B in place of one Co atom 1.9 Å below the Co/Si-terminated CoSi2(110) surface was studied in RPBE on rescaled rev-vdW-DF2 geometries (remark: the same calculation in rev-vdW-DF2 missed its lab check on pure metals), where its E_f(B_Co) vs. BH3(g) − 3/2 H2(g) and FM solid Co equals 0.57 eV and its impurity segregation energy, E(this site) − E(same site type 3.8 Å deep) equals -0.25 eV.
substitutional Ir at the Ru site 4.3 Å below the Al-terminated RuAl(100) surface was studied in RPBE on rescaled rev-vdW-DF2 geometries (remark: the same calculation in rev-vdW-DF2 missed its lab check on pure metals; run without spin, though it may be magnetic), where its substitutional formation energy E_form (Ir supplied by solid iridium, Ru removed to solid ruthenium) equals -0.84 eV.
Within BEEF-vdW on rescaled rev-vdW-DF2 geometries, F in place of one Si atom 2.1 Å below the Sc-terminated ScSi(010) surface (axes c < a < b, F relaxes off the site) (remark: the same calculation in rev-vdW-DF2 missed its lab check on pure metals) is found to have a F_Si defect formation energy with chemical potentials fixed by gas-phase HF minus ½ H2 for F and the elemental solid for Si of 0.17 eV and an impurity segregation energy, E(this site) − E(same site type 5.4 Å deep) of -0.16 eV.
a substitutional Pt impurity at a lattice site 1.9 Å beneath the (100) surface of Pd was studied in rev-vdW-DF2 (remark: this method missed its lab check on pure metals), where its substitutional formation energy E_form (Pt supplied by solid platinum, Pd removed to solid palladium) equals -0.08 eV and its impurity segregation energy, E(this site) − E(same site type 3.9 Å deep) equals 0.02 eV.
Within BEEF-vdW on rescaled rev-vdW-DF2 geometries, a substitutional S impurity at a lattice site 1.4 Å beneath the (100) surface of Mo (S relaxes off the site) (remark: the same calculation in rev-vdW-DF2 missed its lab check on pure metals; metastable, as a structure with a displaced host atom lies over 1 eV lower) is found to have an E_f(S_Mo) referenced to H2S(g) − H2(g) and solid Mo of 0.83 eV and an impurity segregation energy, E(this site) − E(same site type 4.6 Å deep) of -1.01 eV.
Sb in place of one Mo atom 5.0 Å below the Si-terminated tetragonal MoSi2(112) surface was studied in RPBE on rescaled rev-vdW-DF2 geometries (remark: the same calculation in rev-vdW-DF2 missed its lab check on pure metals), where its reaction energy of Sb-for-Mo substitution by SbH3 gas, with 3/2 H2(g) and solid Mo as by-products equals 4.53 eV.
Within r2SCAN+rVV10 on rescaled rev-vdW-DF2 geometries, substitutional Si at a lattice site 0.8 Å below the stepped Ru(10-15) surface (remark: the same calculation in rev-vdW-DF2 missed its lab check on pure metals) is found to have a substitutional formation energy E_form (Si supplied by solid silicon, Ru removed to solid ruthenium) of -1.67 eV and an impurity segregation energy, E(this site) − E(same site type 3.9 Å deep) of -1.19 eV.
Within BEEF-vdW on rescaled rev-vdW-DF2 geometries, Sn in place of one Si atom 4.2 Å below the Si-terminated MnP-type RhSi(011) surface (axes b < a < c) (remark: the same calculation in rev-vdW-DF2 missed its lab check on pure metals) is found to have an impurity formation energy E_form for Sn in place of Si, relative to the elemental solids α-Sn and Si of 1.62 eV.
substitutional P at the Mo site 0.6 Å below the Si-terminated Mo3Si(110) surface (P relaxes off the site) was studied in RPBE on rescaled rev-vdW-DF2 geometries (remark: the same calculation in rev-vdW-DF2 missed its lab check on pure metals), where its reaction energy of P-for-Mo substitution by PH3 gas, with 3/2 H2(g) and solid Mo as by-products equals 0.87 eV and its impurity segregation energy, E(this site) − E(same site type 4.1 Å deep) equals -0.26 eV.
a single substitutional As impurity in the surface plane of Rh(100) was studied in BEEF-vdW on rescaled rev-vdW-DF2 geometries (remark: the same calculation in rev-vdW-DF2 missed its lab check on pure metals), where its reaction energy of As-for-Rh substitution by AsH3 gas, with 3/2 H2(g) and solid Rh as by-products equals -2.23 eV and its impurity segregation energy, E(this site) − E(same site type 3.7 Å deep) equals -1.47 eV.
P in place of one Al atom 4.0 Å below the Al-terminated Al3Ti(110) surface was studied in rev-vdW-DF2 (remark: this method missed its lab check on pure metals), where its reaction energy of P-for-Al substitution by PH3 gas, with 3/2 H2(g) and solid Al as by-products equals -1.05 eV.
Zn in place of one Nb atom 3.3 Å below the Si-terminated NbSi2(10-12) surface was studied in BEEF-vdW on rescaled rev-vdW-DF2 geometries (remark: the same calculation in rev-vdW-DF2 missed its lab check on pure metals), where its substitutional formation energy E_form (Zn supplied by solid zinc, Nb removed to solid niobium) equals 3.21 eV and its impurity segregation energy, E(this site) − E(same site type 4.1 Å deep) equals -0.48 eV.
Within rev-vdW-DF2, In-substituted IrSi(011) (Si-terminated, one Si → In, site depth 4.5 Å) (axes b < a < c) (remark: this method missed its lab check on pure metals; a whole plane shifted sideways, so it may depend on the slab's size) is found to have a reaction energy of In-for-Si substitution by InH3 gas, with 3/2 H2(g) and solid Si as by-products of -0.09 eV.
Hf-substituted NiSi2(111) (Si-terminated, one Si → Hf, site depth 3.0 Å) was studied in r2SCAN+rVV10 on rescaled rev-vdW-DF2 geometries (remark: the same calculation in rev-vdW-DF2 missed its lab check on pure metals), where its substitutional formation energy E_form (Hf supplied by solid hafnium, Si removed to solid silicon) equals -0.09 eV and its impurity segregation energy, E(this site) − E(same site type 4.6 Å deep) equals -0.37 eV.
Within r2SCAN+rVV10 on rescaled rev-vdW-DF2 geometries, the N_Al defect 5.5 Å beneath the Al-terminated (110) surface of γ-TiAl (indices of the four-atom cell, N relaxes off the site) (remark: the same calculation in rev-vdW-DF2 missed its lab check on pure metals; the slab may have a lower magnetic state) is found to have a reaction energy of N-for-Al substitution by NH3 gas, with 3/2 H2(g) and solid Al as by-products of 0.97 eV.
Within rev-vdW-DF2, P in place of one W atom in the top plane of the W(100) surface (remark: this method missed its lab check on pure metals; metastable, as the impurity lies lower away from the site) is found to have a reaction energy of P-for-W substitution by PH3 gas, with 3/2 H2(g) and solid W as by-products of -2.24 eV and an impurity segregation energy, E(this site) − E(same site type 4.6 Å deep) of -3.65 eV.
Within r2SCAN+rVV10 on rescaled rev-vdW-DF2 geometries, As-substituted Ti5Si3(0001) (one Si replaced in the terminating Si/Ti plane) (remark: the same calculation in rev-vdW-DF2 missed its lab check on pure metals; the slab may have a lower magnetic state) is found to have a reaction energy of As-for-Si substitution by AsH3 gas, with 3/2 H2(g) and solid Si as by-products of -2.05 eV and an impurity segregation energy, E(this site) − E(same site type 5.1 Å deep) of -0.86 eV.
Within r2SCAN+rVV10 on rescaled rev-vdW-DF2 geometries, substitutional H at the Al site 4.4 Å below the Al/Ir-terminated IrAl(110) surface (H sits at the side of the vacancy, whose formation is included) (remark: the same calculation in rev-vdW-DF2 missed its lab check on pure metals) is found to have a substitution energy (H taken from gaseous ½ H2, Al returned to solid Al) of 2.93 eV.
H-substituted NiAl(110) (one Al replaced in the terminating Al/Ni plane) (H sits at the side of the vacancy, whose formation is included) was studied in r2SCAN+rVV10 on rescaled rev-vdW-DF2 geometries (remark: the same calculation in rev-vdW-DF2 missed its lab check on pure metals), where its substitution energy (H taken from gaseous ½ H2, Al returned to solid Al) equals 2.04 eV and its impurity segregation energy, E(this site) − E(same site type 4.2 Å deep) equals -0.76 eV.
Within rev-vdW-DF2, nitrogen incorporated substitutionally at one lattice site 1.9 Å into ferromagnetic cobalt from its (0001) surface (N relaxes off the site) (remark: this method missed its lab check on pure metals) is found to have an E_f(N_Co) vs. NH3(g) − 3/2 H2(g) and FM solid Co of 2.71 eV and an impurity segregation energy, E(this site) − E(same site type 4.0 Å deep) of 0.02 eV.
Within rev-vdW-DF2, substitutional As at the Al site 4.1 Å below the Al/Co-terminated CoAl(110) surface (remark: this method missed its lab check on pure metals) is found to have a reaction energy of As-for-Al substitution by AsH3 gas, with 3/2 H2(g) and solid Al as by-products of 0.51 eV.
Within rev-vdW-DF2, Sn in place of one Ir atom in the top plane of the Ir(111) surface (remark: this method missed its lab check on pure metals) is found to have an impurity formation energy E_form for Sn in place of Ir, relative to the elemental solids α-Sn and Ir of -1.42 eV and an impurity segregation energy, E(this site) − E(same site type 4.4 Å deep) of -2.20 eV.
Within rev-vdW-DF2, substitutional Sn on one Si site 4.4 Å below the Si-terminated C54-TiSi2(111) surface (axes a < b < c) (remark: this method missed its lab check on pure metals; the clean surface is partly reconstructed) is found to have an impurity formation energy E_form for Sn in place of Si, relative to the elemental solids α-Sn and Si of 1.30 eV.
Within RPBE on rescaled rev-vdW-DF2 geometries, Zn in place of one Ni atom 4.0 Å below the Ni/Si-terminated NiSi(111) surface (axes b < a < c) (remark: the same calculation in rev-vdW-DF2 missed its lab check on pure metals) is found to have a reaction energy for substituting Zn for Ni, consuming solid Zn and forming ferromagnetic solid Ni of 1.99 eV.